DFT results

bare Ru(0001), surface Ru atom (bonded to H and 9 Ru, and to C of the adsorbate; level with the adsorbate-free surface's top heavy atom; one of 2 alike) beside reacted SiMe3F (split into C2H6FSi (on Ru) and CH3 (on Ru)), coverage 0.99 per nm² by r2SCAN ΔSCF on r2SCAN+rVV10 geometries (remark: its lab check passed, but had no case like this; other products may be lower) => Ru 3d5/2 binding energy (referenced to the Fermi level, calibrated to one measured line) 279.77 eV, Ru 3d5/2 core-level shift with respect to the substrate line -0.22 eV, initial-state term of ΔEB(Ru 3d5/2) relative to the substrate line -0.18 eV, Ru 3d5/2 core-level shift from the substrate line (final-state part only) -0.04 eV
RuAl(110) (clean surface), surface Ru atom (bonded to 6 Al and 4 Ru, and to 2 Cl of the adsorbate; 0.2 Å above the adsorbate-free surface's top heavy atom) beside reacted GeCl4 (split into ClGe (on Ru) and 3 × Cl (on Al and Ru)), coverage 1.00 per nm² by r2SCAN ΔSCF on r2SCAN+rVV10 geometries (remark: its lab check passed, but had no case like this; its calibration, in a metal, may not carry over; other products may be lower) => Ru 3d5/2 binding energy (referenced to the Fermi level, calibrated to one measured line) 278.91 eV